1. cubic caesium manganese fluoride [Pm$\bar{3}$m], start: HSE06: spin-polarised G₀W₀@HSE06 separation between the conduction band edge and the lowest unoccupied d level in G₀W₀ starting from HSE06 1.99 eV
2. CuFeF6 [R-3], start: HSE06: spin-polarised G₀W₀@HSE06 separation between the conduction band edge and the lowest unoccupied d level in G₀W₀ starting from HSE06 0.00 eV
3. VZnF$_4$ [I4$_1$md], start: HSE06: spin-polarised G₀W₀@HSE06 separation between the conduction band edge and the lowest unoccupied d level in G₀W₀ starting from HSE06 2.70 eV
4. AgCoF3 [R-3c], start: HSE06: spin-polarised G₀W₀@HSE06 separation between the conduction band edge and the lowest unoccupied d level in G₀W₀ starting from HSE06 3.04 eV